Within ωB97M-V//ωB97X-D3(BJ), the gas-phase reaction Ru(dmpd)2 + Si(NH2)4 → Ru(NHSi(NH2)3)(dmpd) + Hdmpd (second reactant: a molecular model of an amino group; surface modeled: silicon nitride; Hdmpd: 2,4-dimethyl-1,3-pentadiene, dmpd: 2,4-dimethylpentadienyl) is found to have an Eckart tunneling correction factor for the highest transition state at 100 °C of 1.3, an Eckart tunneling correction factor for the highest transition state at 200 °C of 1.2, an Eckart tunneling correction factor for the highest transition state at 300 °C of 1.1 and an Eckart tunneling correction factor for the highest transition state at 400 °C of 1.1.
Within ωB97M-V//ωB97X-D3(BJ), the gas-phase oxidative addition Ru(C2H5)Cp(CO) + CH4 → RuH(C2H5)(CH3)Cp(CO) is found to have an Eckart tunneling correction factor for the highest transition state at 100 °C of 1.3, an Eckart tunneling correction factor for the highest transition state at 200 °C of 1.2, an Eckart tunneling correction factor for the highest transition state at 300 °C of 1.1 and an Eckart tunneling correction factor for the highest transition state at 400 °C of 1.1.
Within ωB97M-V//ωB97X-D3(BJ), the gas-phase protolysis Mo(CH2CHCH2)Cp(CO)2 + N2H4 → Mo(NH2NH)Cp(CO)2 + CH3CHCH2 is found to have an Eckart tunneling correction factor for the highest transition state at 100 °C of 1.8, an Eckart tunneling correction factor for the highest transition state at 200 °C of 1.4, an Eckart tunneling correction factor for the highest transition state at 300 °C of 1.3 and an Eckart tunneling correction factor for the highest transition state at 400 °C of 1.2.
the gas-phase reaction SiCl(CH3)3 + SiH3OSiOSiH3 → Si(CH3)3(SiCl(OSiH3)2) (second reactant: a molecular model of a twofold Si, which is a silylene; surface modeled: silica) was studied in ωB97M-V//ωB97X-D3(BJ), where its Eckart tunneling correction factor for the highest transition state at 100 °C equals 1, its Eckart tunneling correction factor for the highest transition state at 200 °C equals 1, its Eckart tunneling correction factor for the highest transition state at 300 °C equals 1 and its Eckart tunneling correction factor for the highest transition state at 400 °C equals 1.
Within ωB97M-V//ωB97X-D3(BJ), the gas-phase abstraction Co(tmeda)Cl2 + CH3 → Co(tmeda)Cl + CH3Cl (tmeda: tetramethylethylenediamine) is found to have an Eckart tunneling correction factor for the highest transition state at 100 °C of 1.3, an Eckart tunneling correction factor for the highest transition state at 200 °C of 1.2, an Eckart tunneling correction factor for the highest transition state at 300 °C of 1.1 and an Eckart tunneling correction factor for the highest transition state at 400 °C of 1.1.
Within ωB97M-V//ωB97X-D3(BJ), the gas-phase reaction NH3 + Si(CH3)(OSiH3)3 → CH4 + Si(NH2)(OSiH3)3 (second reactant: a molecular model of a methyl; surface modeled: a low-k organosilicate) is found to have an Eckart tunneling correction factor for the highest transition state at 100 °C of 4, an Eckart tunneling correction factor for the highest transition state at 200 °C of 2.2, an Eckart tunneling correction factor for the highest transition state at 300 °C of 1.6 and an Eckart tunneling correction factor for the highest transition state at 400 °C of 1.4.
the homogeneous gas reaction SiH(CH3)3 + OH → Si(CH3)3 + H2O (abstraction route) was studied in ωB97M-V//ωB97X-D3(BJ), where its Eckart tunneling correction factor for the highest transition state at 100 °C equals 1, its Eckart tunneling correction factor for the highest transition state at 200 °C equals 1, its Eckart tunneling correction factor for the highest transition state at 300 °C equals 1 and its Eckart tunneling correction factor for the highest transition state at 400 °C equals 1.
the gas-phase ligand exchange AlH(CH3)2 + SiCl4 → AlH(CH3)Cl + SiCl3CH3 was studied in ωB97M-V//ωB97X-D3(BJ), where its Eckart tunneling correction factor for the highest transition state at 100 °C equals 1, its Eckart tunneling correction factor for the highest transition state at 200 °C equals 1, its Eckart tunneling correction factor for the highest transition state at 300 °C equals 1 and its Eckart tunneling correction factor for the highest transition state at 400 °C equals 1.
Within ωB97M-V//ωB97X-D3(BJ) (ωB97X-V for some structures), the gas-phase oxidative addition MoCp(CO)(NO) + CH3CH2I → Mo(C2H5)CpI(CO)(NO) is found to have an Eckart tunneling correction factor for the highest transition state at 100 °C of 1.1, an Eckart tunneling correction factor for the highest transition state at 200 °C of 1.1, an Eckart tunneling correction factor for the highest transition state at 300 °C of 1.1 and an Eckart tunneling correction factor for the highest transition state at 400 °C of 1.
the gas-phase reaction Si(CH3)3(N(CH3)2) + SiF(OH)(OSiH3)2 → Si(CH3)3(OSiF(OSiH3)2) + HN(CH3)2 (second reactant: a molecular model of a silanol beside a fluoride; surface modeled: silica) was studied in ωB97M-V//ωB97X-D3(BJ), where its Eckart tunneling correction factor for the highest transition state at 100 °C equals 1, its Eckart tunneling correction factor for the highest transition state at 200 °C equals 1, its Eckart tunneling correction factor for the highest transition state at 300 °C equals 1 and its Eckart tunneling correction factor for the highest transition state at 400 °C equals 1.
the formation of CuH(SiHCl2)Cl from CuCl and SiH2Cl2 by gas-phase oxidative addition was studied in ωB97M-V//ωB97X-D3(BJ), where its Eckart tunneling coefficient at the highest-lying TS of the triplet channel at 100 °C equals 1, its Eckart tunneling coefficient at the highest-lying TS of the triplet channel at 200 °C equals 1, its Eckart tunneling coefficient at the highest-lying TS of the triplet channel at 300 °C equals 1 and its Eckart tunneling coefficient at the highest-lying TS of the triplet channel at 400 °C equals 1.
the gas-phase oxidative addition MoCp2 + SiH4 → MoH(SiH3)Cp2 was studied in ωB97M-V//ωB97X-D3(BJ) (remark: spin-contaminated), where its κ_Eck at 100 °C for the highest TS along the path on the singlet PES equals 1, its κ_Eck at 200 °C for the highest TS along the path on the singlet PES equals 1, its κ_Eck at 300 °C for the highest TS along the path on the singlet PES equals 1 and its κ_Eck at 400 °C for the highest TS along the path on the singlet PES equals 1.
the homogeneous gas reaction MoF5 + CH3 → MoF4 + CH3F (abstraction route) was studied in ωB97M-V//ωB97X-D3(BJ), where its Eckart tunneling correction factor for the highest transition state at 100 °C equals 1.5, its Eckart tunneling correction factor for the highest transition state at 200 °C equals 1.3, its Eckart tunneling correction factor for the highest transition state at 300 °C equals 1.2 and its Eckart tunneling correction factor for the highest transition state at 400 °C equals 1.1.
Within ωB97M-V//ωB97X-D3(BJ), the gas-phase silylation Mo((CH3)3CN)2(N(CH3)2)2 + Si2H6 → Mo((CH3)3CN)2(N(CH3)2)(SiH3) + SiH3N(CH3)2 is found to have an Eckart tunneling correction factor for the highest transition state at 100 °C of 1, an Eckart tunneling correction factor for the highest transition state at 200 °C of 1, an Eckart tunneling correction factor for the highest transition state at 300 °C of 1 and an Eckart tunneling correction factor for the highest transition state at 400 °C of 1.
the formation of Co(C2H5)I(CO)2(NO) from Co(CO)2(NO) and CH3CH2I by gas-phase oxidative addition was studied in ωB97M-V//ωB97X-D3(BJ) (remark: spin-contaminated), where its Eckart tunneling correction factor for the highest transition state at 100 °C equals 1.3, its Eckart tunneling correction factor for the highest transition state at 200 °C equals 1.2, its Eckart tunneling correction factor for the highest transition state at 300 °C equals 1.1 and its Eckart tunneling correction factor for the highest transition state at 400 °C equals 1.1.
the homogeneous gas reaction SiH2Cl2 + SiCl3 → SiH2Cl + SiCl4 (abstraction route) was studied in ωB97M-V//ωB97X-D3(BJ), where its Eckart tunneling correction factor for the highest transition state at 100 °C equals 1.1, its Eckart tunneling correction factor for the highest transition state at 200 °C equals 1.1, its Eckart tunneling correction factor for the highest transition state at 300 °C equals 1.1 and its Eckart tunneling correction factor for the highest transition state at 400 °C equals 1.